Calculated properties

crystal	space group	system	theory	result
InHF2	P4/mmm	neutral F vacancy, 32-atom cell, from the pure elements	PBE	formation energy E_f 3.56 eV
orthorhombic SiGe (100)	Pnma	13.1-Å-thick slab passivated with hydrogen	HSE06	IP 4.75 eV